At the DFT (r2SCAN) level, the (1 0 0) facet of Co9Ge4H2 [Fmm2] shows a work function of 4.56 eV.

At the DFT (r2SCAN) level, the (0 1 1) facet of SnTi3N [Cmcm] shows a work function of 3.75 eV.

At the DFT (r2SCAN) level, the (010) surface of Sc6Ir2O [P21/c] shows a work function of 2.84 eV.

According to DFT (r2SCAN), the (110) surface of Fe2TiSi [Fm-3m] (no spin) has a work function of 4.42 eV.

According to DFT (PBEsol), the (1 0 4) facet of Nb3Ti5 [P4/mmm] has a work function of 4.35 eV.

At the DFT (r2SCAN) level, the (1 1 0) facet of B2 PtSc shows a work function of 3.65 eV.

At the DFT (r2SCAN) level, the (1 1 0) facet of yttrium nickel borocarbide (YNi2B2C) [I4/mmm] (nonmagnetic calculation) shows a work function of 3.70 eV.

According to DFT (r2SCAN), the (103) surface of YCuAs2 [P4/nmm] has a work function of 4.08 eV.

At the DFT (r2SCAN) level, the (1 1 2) facet of NiHfSi [Pnma] (nonmagnetic calculation) shows a work function of 4.29 eV.

According to DFT (r2SCAN), the (211) surface of Sc2BiTe [Pbcm] has a work function of 2.85 eV.

At the DFT (r2SCAN) level, the (21-30) facet of CaCu5-type lanthanum pentanickel [P6/mmm] shows a work function of 3.49 eV. Measurements on LaNi5 (phase not stated) find a work function of 3.47 eV (1200 to 1450 K, thermionic, at maximum emission current, thermionic emission).

At the DFT (r2SCAN) level, the (103) surface of Sc3CO2 [Immm] shows a work function of 1.86 eV.

At the DFT (r2SCAN) level, the (0001) facet of antiperovskite GaFe3C shows a work function of 5.04 eV.

At the r²SCAN+rVV10 level, the (1 1 2) facet of Au3Ca5 [I4/mcm] shows a work function of 2.83 eV.

According to DFT (r2SCAN), the (3 1 0) facet of AlCo6Sc12 [Im-3] has a work function of 3.50 eV.

At the DFT (r2SCAN) level, the (0 1 0) facet of Y6CN2 [C2/m] shows a work function of 3.03 eV.

At the DFT (r2SCAN) level, the (3 0 1) facet of Al5Hf4 [I4/mmm] shows a work function of 4.40 eV.

According to DFT (r2SCAN), the (1 1 4) facet of ZnMg2Sc [I4/mmm] has a work function of 3.78 eV.

At the DFT (r2SCAN) level, the (1 1 3) facet of Al8CoHf2 [P4/mmm] (nonmagnetic calculation) shows a work function of 4.55 eV.

At the DFT (r2SCAN) level, the (11-20) facet of Ni2Fe3 [R-3m] shows a work function of 4.73 eV.

At the DFT (r2SCAN) level, the (1 0 7) facet of Cu4La3As4O2 [I4/mmm] shows a work function of 4.00 eV.

At the r²SCAN+rVV10 level, the (1 3 0) facet of Nb3SiC [Cmcm] shows a work function of 4.40 eV.

According to DFT (r2SCAN), the (100) surface of AgTe2 [Pa-3] has a work function of 4.99 eV.

At the DFT (r2SCAN) level, the (1 1 0) facet of Ag3LiO4 [P-43n] shows a work function of 5.59 eV.